KAlSiO4 (I-4, tetragonal)
functional: SCAN+rVV10
hole conductivity effective mass (directional harmonic mean): 2.433 m_e

InGa5P6 (P3m1)
functional: GGA-PBEsol
hole conductivity effective mass (directional harmonic mean): 0.304 m_e
Voigt–Reuss–Hill shear modulus: 47.20 GPa
aggregate Young's modulus Y (VRH): 118.4 GPa
elastic tensor component C11: 147.8 GPa
elastic tensor component C12: 51.31 GPa

TiGeP2O (Cc)
functional: LAK
hole conductivity effective mass (directional harmonic mean): 0.831 m_e

HfAuAl (F-43m, cubic)
functional: HLE17
hole conductivity effective mass (directional harmonic mean): 0.211 m_e

Al2BiSbO8 (Cmmm)
functional: LDA
hole conductivity effective mass (directional harmonic mean): 1.270 m_e
Voigt–Reuss–Hill shear modulus: 112.8 GPa
aggregate Young's modulus Y (VRH): 287.7 GPa
ν_VRH: 0.275
longitudinal sound velocity v_l (polycrystalline): 7.317 km/s

Cs2ThCl4Br2 (C2/m, monoclinic)
functional: SCAN+rVV10
remark: doubtful
hole conductivity effective mass (directional harmonic mean): 2.423 m_e

ordered ZnS0.8Se0.2 (Imm2, orthorhombic)
functional: GGA-PBEsol
hole conductivity effective mass (directional harmonic mean): 0.362 m_e
Voigt–Reuss–Hill shear modulus: 33.44 GPa
aggregate Young's modulus Y (VRH): 87.46 GPa
ν_VRH: 0.308
longitudinal sound velocity v_l (polycrystalline): 5.185 km/s

ordered Mg0.2Cd0.8S (R3m, rhombohedral)
functional: rev-vdW-DF2
hole conductivity effective mass (directional harmonic mean): 0.367 m_e

SnHgS2 (P-3m1, trigonal)
functional: r²SCAN
hole conductivity effective mass (directional harmonic mean): 0.528 m_e

Y2W2S9 (P-1)
functional: r²SCAN
remark: doubtful
hole conductivity effective mass (directional harmonic mean): 1.333 m_e

CsYIn2Br6 (R3)
functional: HSE
hole conductivity effective mass (directional harmonic mean): 1.067 m_e
Voigt–Reuss–Hill shear modulus: 1.97 GPa
aggregate Young's modulus Y (VRH): 5.57 GPa
elastic tensor component C11: 14.88 GPa
elastic tensor component C12: 12.64 GPa
elastic tensor component C13: 7.93 GPa

ordered Ga0.4Al0.6As (Cm, monoclinic)
functional: LDA
hole conductivity effective mass (directional harmonic mean): 0.175 m_e

In2BaCl2Br2 (C2/m, monoclinic)
functional: SCAN+rVV10
hole conductivity effective mass (directional harmonic mean): 1.154 m_e

ordered CdS0.75Te0.25 (Pm, monoclinic)
functional: TM
hole conductivity effective mass (directional harmonic mean): 0.295 m_e

LuScO3 (P21/m)
functional: r²SCAN
hole conductivity effective mass (directional harmonic mean): 1.111 m_e

GdFClI (R3m, rhombohedral)
functional: HSE06+D3(BJ)
remark: doubtful
hole conductivity effective mass (directional harmonic mean): 0.652 m_e

Cs2LaAgBr6 (Fm-3m, cubic)
functional: GGA-PBEsol
hole conductivity effective mass (directional harmonic mean): 0.641 m_e
Voigt–Reuss–Hill shear modulus: 7.58 GPa
aggregate Young's modulus Y (VRH): 20.64 GPa
elastic tensor component C11: 39.31 GPa
elastic tensor component C12: 17.41 GPa

Ga2SeS4 (C2/m, monoclinic)
functional: r2SCAN+D3(BJ)
hole conductivity effective mass (directional harmonic mean): 0.756 m_e
maximum zone-centre vibrational frequency of the computational cell: 416.3 cm⁻¹

Rb2H2S (C2/c, monoclinic)
functional: r²SCAN
remark: doubtful
hole conductivity effective mass (directional harmonic mean): 3.171 m_e

Na4KH5 (R-3m)
functional: GGA-PBEsol
hole conductivity effective mass (directional harmonic mean): 1.744 m_e
Voigt–Reuss–Hill shear modulus: 16.79 GPa
aggregate Young's modulus Y (VRH): 39.86 GPa
elastic tensor component C11: 42.24 GPa
elastic tensor component C12: 11.33 GPa

SnSi4C5 (I-4m2)
functional: r²SCAN
remark: doubtful
hole conductivity effective mass (directional harmonic mean): 0.519 m_e

BaSn2O3 (C2/c)
functional: GGA-PBEsol
hole conductivity effective mass (directional harmonic mean): 0.728 m_e
Voigt–Reuss–Hill shear modulus: 18.22 GPa
aggregate Young's modulus Y (VRH): 47.98 GPa
ν_VRH: 0.317
longitudinal sound velocity v_l (polycrystalline): 3.431 km/s

ScInNb2O8 (P2, monoclinic)
functional: GGA-PBEsol
remark: doubtful
hole conductivity effective mass (directional harmonic mean): 2.491 m_e

In2SeI4 (I4/mmm, tetragonal)
functional: r²SCAN
hole conductivity effective mass (directional harmonic mean): 0.379 m_e